* Zr2MnRh, (110) film, about 11 Å thick, with Ni for the outermost Mn: optB88-vdW work function 3.58 eV
* Ag4Zn (No. 12), (110) facet, 10.2 Å film: vdW-DF3-opt2 work function 4.45 eV
* Ba2SrReO6 (C2/m), (010) surface, 6.0 Å film: DFT (PBEsol) work function 2.03 eV
* NiSn6Bi (No. 12), (110) facet, 17.1 Å film: HISS work function 4.33 eV
* MoCo2 (No. 194), (10-10) facet, 8.0 Å film: MS1 (remark: doubtful) work function 4.50 eV
* CaPd4P2 (No. 136), (001) facet, 7.4 Å film: DFT (r2SCAN) work function 4.18 eV
* Ti5Ru3 (P4/mmm), (110) surface, 6.5 Å film: hybrid DFT (HSE06) work function 4.39 eV
* LaAgZn2 (Fm-3m), (110) surface, 4.8 Å film: TM work function 3.27 eV